Formula & System & Method & Remark & Product-state energy referenced to the isolated neutral passivated defect and gaseous H₂O [eV] \\
\hline
As DB (backed by 2 Ga + 1 In) near the Al₂O₃/In₀.₅Ga₀.₅As(110) interface & 1.1 Å into the In0.5Ga0.5As from interface 2, the lower (110) face of In0.5Ga0.5As against Al2O3, total charge 0, reaction: As-H + H2O → As-OH + H2 & HSE & one path at one site in one model; an end point may not be fully relaxed; not checked against measurements & 0.84 \\
a Ga dangling bond (backed by three N) near the interface of SiO2 on the polar faces of GaN & 0.7 Å into the GaN from interface 1, the Ga face, (0001), of GaN against SiO2, total charge 0, reaction: among the atoms of Ga-F + H2O, a step that breaks Ga-O, Ga-F and O-H and forms Ga-O, Ga-O and F-H & r²SCAN & one path at one site in one model; an end point may not be fully relaxed; may include a change elsewhere in the stack; the path dips below its end; not checked against measurements & -0.20 \\